Simulation summary

When a zirconium–sulfur defect pair (Zr_Hf–S_O) in monoclinic HfO2 (charge -1, spin 1/2, on the O site with 3 Hf at a mean 2.08 Å, about C1 symmetry, nucleus: S with 3 Hf at 2.37 to 3.06 Å, 1 Zr at 2.40 Å and 2 O at 2.68 to 2.70 Å, part of the defect, 2.4 Å from the atom with the most spin) is calculated with hybrid DFT (HSE06) (remark: the isotropic part lacks core polarization), the ³³S principal hyperfine coupling constant of smallest magnitude is -4.66 MHz, the principal component of A(³³S) with the second-largest magnitude is -5.32 MHz and the largest-magnitude principal value of the ³³S hyperfine tensor is -5.96 MHz.
We ran hybrid DFT (HSE06) on a sulfur–boron defect pair (S_C–B_Si) in 4H-SiC (4H polytype, charge 0, spin 1/2, on the hexagonal site of C and the hexagonal site of Si, about Cs symmetry, nucleus: S with 1 B at 2.09 Å and 3 Si at 2.18 to 2.23 Å, part of the defect, 2.23 Å from the atom with the most spin) (remark: the cell is far too small for this state; sensitive to the k-mesh; the isotropic part lacks core polarization) and found that its ³³S principal hyperfine coupling constant of smallest magnitude is 50.6 MHz, its principal component of A(³³S) with the second-largest magnitude is 51.9 MHz and its largest-magnitude principal value of the ³³S hyperfine tensor is 56.3 MHz.